Calculated properties

* La2Si2O7(100) [P21/c]/KLaS2(0001) [R-3m] interface: r2SCAN+rVV10 with HSE06 band edges valence offset (film less substrate) -1.77 eV, conduction offset (film less substrate) 1.74 eV
* AuZn(100) [Pm-3m] deposited on CaS(100) [Fm-3m]: r2SCAN+rVV10 shortest distance across 2.25 Å, interface dipole 1.72 eV
* HfS2/ZrSSe vdW heterojunction: r2SCAN+rVV10 binding energy 13.8 meV/Å², spacing 3.37 Å, interface dipole -0.0126 eV
* Tl(0001)/CaO(001): r2SCAN+rVV10 spacing 3.04 Å